First-principles data

compound  system  method  remark  molecular adsorption energy (negative if bound) [eV]
amorphous SiO2 with 4.1 F per nm²  (cyclopentadienyl)tris(dimethylamido)hafnium adsorbed, 1.45 nm² cell  optB88-vdW//r2SCAN+rVV10  not checked against measurements; one patch of a glass that a learned potential made; the slab has a lower form  -1.03
bare tungsten(110)  tetrakis(dimethylamido)zirconium adsorbed on a full inhibitor layer of acetic acid (bound by AcOH → C2H3O2* + ½ H2; 7.4 per nm²), slab cell with a surface area of 1.48 nm²  rev-vdW-DF2//r2SCAN+rVV10  not checked against measurements  -0.51
beta-Si3N4 (0001) with 6.0 OH and 6.0 NH groups per nm²  bis(acetylacetonato)dioxomolybdenum adsorbed, slab cell with a surface area of 1.50 nm²  rev-vdW-DF2//r2SCAN+rVV10  not checked against measurements; the slab has a lower form  -1.21
bare ruthenium(0001)  methoxo(methyl)bis(methylcyclopentadienyl)hafnium adsorbed on a full inhibitor layer of butanethiol (bound by BuSH → C4H9S* + ½ H2; 5.7 per nm²), slab cell with a surface area of 1.57 nm²  rev-vdW-DF2//r2SCAN+rVV10  not checked against measurements  -0.53